Calculated properties

a free-standing (011) film of 8 cation layers cut from non-polar orthorhombic (Pbcn) Hf0.5Zr0.5O2, indexed on a 4.9 × 5.7 × 5.2 Å cell, Hf and Zr in alternate planes, with 2 H2O taken up on each face per 38 Å² cell | r2SCAN+rVV10 (remark: not checked against measurements; it may have no barrier to the lower form; sensitive to the arrangement of H; only metastable) | spacing between cation layers 7 and 8 (counted from the face with the higher vacuum level) 1.801 Å